DFT results

a free-standing (111) film of 6 cation layers cut from polar orthorhombic (Pca21) ZrO2 (polar axis c, with 1 × (OH⁻ added on the positive face and H⁺ added on the negative face), doped with 1 Si for Zr per 46 Å² cell, dopants in the outermost cation layer at the polarization's positive face) was studied in r2SCAN+rVV10 (remark: not checked against measurements; sensitive to the arrangement of H), where its change on doping in the vacuum-level step (polarization's positive face minus polarization's negative face) equals 0.29 eV. a substrate-free Hf<sub>0.5</sub>Zr<sub>0.5</sub>O<sub>2</sub> film 6 cation layers thick, cut parallel to the (001) plane of the monoclinic P21/c crystal (2×1 cell with Hf and Zr in alternating planes, unpassivated surfaces, 2 Sm replacing Hf and 1 O vacancy per 53-Å² cell, dopants centrally placed) was studied in PBEsol on r2SCAN+rVV10 geometries (remark: not checked against measurements; includes a rearrangement of a face; its sign can depend on which middle layer the dopants took), where its change on doping in the vacuum-level step (face with the higher vacuum level before doping minus face with the lower vacuum level before doping) equals -0.53 eV. Within r2SCAN+rVV10, a t-Hf<sub>0.5</sub>Zr<sub>0.5</sub>O<sub>2</sub> (101) slab in vacuum (P42/nmc, 6 cation layers) (indexed on a 3.6 × 3.6 × 5.2 Å cell, Hf and Zr in alternate planes, with 2 H2O taken up on each face, doped with 1 Ti for Hf per 45 Å² cell, dopants in the outermost cation layer at the face with the higher vacuum level before doping) (remark: not checked against measurements; sensitive to the arrangement of H) is found to have a change on doping in the vacuum-level step (face with the higher vacuum level before doping minus face with the lower vacuum level before doping) of -0.10 eV. a free-standing (010) film of 6 cation layers cut from polar orthorhombic (Pca21) HfO2 (polar axis c, 2×1 cell, bare, doped with 2 Y for Hf and 1 O vacancy per 53 Å² cell, dopants in the middle layers) was studied in r2SCAN+rVV10 (remark: not checked against measurements; includes the doped film's leaving its phase; its sign can depend on which middle layer the dopants took), where its change on doping in the vacuum-level step (face with the higher vacuum level before doping minus face with the lower vacuum level before doping) equals -0.38 eV.